formula  space group  system  functional  remark  ionization energy [eV]
AlBNP(010)  Cm, monoclinic  d_slab = 6.1 Å  PBE+D3(BJ)  -  4.9
2H-SiC  P63mc  (10-10) surface, 13.4 Å film, hydrogen-capped  PBEsol  -  4.9
GeSiN2O(100)  P21, monoclinic  d_slab = 9.6 Å  PBE0@PBE  -  8.1
orthorhombic MgSiN2(100)  -  d_slab = 13.3 Å  r2SCAN  -  5.0
GaAlO3  -  (100)-oriented slab, film thickness ~12 Å, plane indexed on the ordered lattice, In replacing the outermost Al atoms  PBE  -  6.6
HfZrS2Se2  P2/m, monoclinic  two-dimensional (2D) nanosheet, thickness 1 layer  PBE0@PBE  -  6.6
antifluorite Rb2Se(111)  Fm-3m, cubic  d_slab = 13.8 Å  PBE+D3(BJ)  -  3.0
alpha-quartz GeO2(0001)  P3121, trigonal  d_slab = 9.5 Å  PBE+D3(BJ)  -  8.1
Ge2N2O(010)  Cc, monoclinic  d_slab = 5.4 Å  HSE06@PBE  -  7.8
MoS2  -  two-dimensional (2D) nanosheet  HSE06  -  6.4
WMoSeTe3  P21/m, monoclinic  two-dimensional (2D) nanosheet, 2 layers thick  rev-vdW-DF2  -  5.2
HfO2(100)  P42/nmc, tetragonal  d_slab = 7.1 Å  PBEsol  -  5.8
CdZnSe2(11-20)  P3m1, trigonal  d_slab = 6.2 Å  PBEsol  -  5.9
ZrSn2S6  -  Sb incorporated on the Sn sublattice in a sheet, site fraction 1/6  HSE06  -  6.1
HfTiO4  P21212  (010) surface, 7.6 Å film  PBEsol  -  6.5
W3S5Te  Cm, monoclinic  two-dimensional (2D) nanosheet, 2 layers thick  revPBE  doubtful  4.1
SnGeSeTe(110)  P4mm, tetragonal  d_slab = 11.8 Å  PBE  -  4.3
Cu2GeSe3(010)  Cc, monoclinic  d_slab = 17.6 Å  PBEsol  -  4.8
TiSiC2  P3m1  (11-20) surface, 9.7 Å film  HSEsol  -  4.7
Sn2Ge3S7Se3  -  two-dimensional (2D) nanosheet  PBE  doubtful  6.0
chalcopyrite ZnGeP2(110)  I-42d, tetragonal  d_slab = 3.8 Å  PBE0@PBE  -  6.5
SnGeSe3S  -  two-dimensional (2D) nanosheet  PBEsol  -  5.9
NaBiSSe(11-20)  R3m, rhombohedral  d_slab = 8.2 Å  HSE06@PBE  -  5.2
Li2ScBiS4(010)  C2/m, monoclinic  d_slab = 9.4 Å  PBEsol  -  5.1
MgSn3O4  -  two-dimensional (2D) nanosheet  LDA  doubtful  5.6
hexagonal diamond Si(11-20)  P63/mmc, hexagonal  slab thickness 11.5 Å, H-passivated  PBE0@PBE  -  5.3
GaAl4P5  R3m  (11-20) surface, 5.8 Å film  PBE  -  5.6
BiSbSeTe2  -  neutral Se vacancy in a sheet, supercell size: 35 atoms  PBE  -  4.6
LiZnN(110)  F-43m, cubic  d_slab = 10.3 Å  PBE+D3(BJ)  -  3.7
24H-CdI2  P3m1, trigonal  two-dimensional (2D) nanosheet, 3 layers thick  PBE+D3(BJ)  -  6.2
GaAl2SbAs2(100)  I-4m2, tetragonal  d_slab = 6.3 Å  RPBE  -  4.7
CdZnSSe(11-20)  P3m1, trigonal  d_slab = 8.1 Å  PBE0@PBE  -  7.1